* B1 aluminium nitride, carbon atom occupying a nitrogen lattice site, C doping level: 12.5%: GGA-PBEsol lattice constant a 4.072 Å, mean distance from the doped site to its 6 nearest neighbours 2.039 Å, change in volume per atom 2.055 %
* HfTi3C2N2 (Pm), V substituting for Ti (site 3 of 3), 1 in 12: r²SCAN lattice constant a 5.328 Å, lattice constant b 3.081 Å, lattice constant c 5.346 Å, mean distance from the doped site to its 6 nearest neighbours 2.134 Å, change in volume per atom -0.675 %
* NaAlGe (P4/nmm), Bi substituting for Ge, 1 in 8: GGA-PBE lattice constant a 4.269 Å, lattice constant c 7.453 Å, mean distance from the doped site to its 4 nearest neighbours 2.903 Å, change in volume per atom 3.837 %
* orthorhombic tantalum iridium oxide (TaIrO4) (Pmn2_1, orthorhombic), antimony atom occupying a tantalum lattice site, Sb doping level: 12.5%: r²SCAN lattice constant a 3.161 Å, lattice constant b 9.295 Å, lattice constant c 4.693 Å, mean distance from the doped site to its 6 nearest neighbours 2.247 Å, change in volume per atom 1.487 %